- 4H-SiC, +0.75% biaxial strain in the (0001) plane: non-SCC DFTB (tight binding) energy relative to the unstrained cell 1.897 meV/atom, mean in-plane stress, positive in tension 3.727 GPa
- ordered W0.5Mo0.5S2 (P-6m2, hexagonal), -1.5% biaxial strain in the (0001) plane: GFN1-xTB (tight binding) (remark: doubtful: it relaxed to a cell whose proportions differ from the given one's by over 8%) energy relative to the unstrained cell 5.359 meV/atom, mean in-plane stress, positive in tension -3.391 GPa
- Td-IrTaTe4, +2% biaxial strain in the (001) plane, other dimensions held: r2SCAN+D3(BJ) energy relative to the unstrained cell 7.709 meV/atom, mean in-plane stress, positive in tension 2.075 GPa
- Nb2O5 (Cmmm), +2.4% uniaxial strain along [100], other dimensions held: SevenNet-l3i5 (machine-learned potential) energy relative to the unstrained cell 7.630 meV/atom, uniaxial stress, positive in tension 6.936 GPa